Computed values

- Cd3ZnS3Te [No. 156], -1.5% biaxial strain parallel to (0001): PET-OMat-S (machine-learned potential) lowest zone-centre optic mode frequency (negative when imaginary) 25.81 cm⁻¹
- BiSbS2Te [P2/m]: r2SCAN+D3(BJ) compression modulus 34 GPa
- Sc2Zr2FeRuCo2 [No. 107]: r2SCAN+rVV10 atomic volume 15.7 Å³/atom
- chalcopyrite zinc silicon nitride, at 1.5 gigapascals: DFT-PBEsol lowest zone-centre optic mode frequency (negative when imaginary) 179.4 cm⁻¹, mean κ_lat (T = 300 K) 56.74 W/(m·K), lattice contribution to the thermal conductivity normal to the c axis at 300 K 55.80 W/(m·K), c-axis component of the lattice thermal conductivity tensor at 300 K 58.61 W/(m·K), mean phonon thermal conductivity κph at 300 K, excluding phonon-isotope scattering 59.86 W/(m·K)
- InPb [No. 123], in the InSn lattice: AM05 (remark: without LO-TO splitting) top zone-centre optical mode 97 cm⁻¹
- BaCaTe2 [No. 160]: DFT (LDA) atomic volume 35.1 Å³/atom
- As2S2Se [No. 166]: vdW-DF-cx atomic volume 21.4 Å³/atom
- ZrCoNiSi2 [No. 119]: WC total magnetic moment per atom 0.10 Bohr magnetons per atom
- HgV2O6 (mercury(II) metavanadate) [No. 12]: DFT (r2SCAN) hole conductivity effective mass (directional harmonic mean) 2.247 m₀
- MgPb2HgTe4 [P2/m]: DFT-PBEsol ρ 7.980 g/cm^3, mean nearest-neighbor separation 3.045 Å, length of lattice vector a 7.616 Å, lattice parameter b 4.374 Å, length of lattice vector c 7.645 Å, β (conventional cell) 110.1 degrees
- NaLi2LaP2 [No. 164]: DFT-PBEsol (remark: doubtful) ε∞ (isotropic average) 10.87, isotropically averaged refractive index n(λ → ∞) 3.298
- SrCuSF [No. 129]: PET-OMAD-S (machine-learned potential) compression modulus 72 GPa